First-principles data

Within DFT (LDA), a SnS-type PbSnSeTe monolayer with Sn and Se on top and Pb and Te on the bottom (relaxed from a polar start) (remark: not checked against measurements) is found to have a valence band edge referenced to the upper vacuum level of -4.631 eV and a vacuum-aligned CBM (top-side vacuum reference) of -3.799 eV.

Within optB86b-vdW, a bilayer of ZrSSe (Se-Zr-S from the bottom) on ZrSSe (S-Zr-Se from the bottom) in AbC BcA stacking (sites lettered from the bottom, anions in capitals) (remark: not checked against measurements) is found to have a valence band edge referenced to the upper vacuum level of -5.904 eV and a vacuum-aligned CBM (top-side vacuum reference) of -5.373 eV.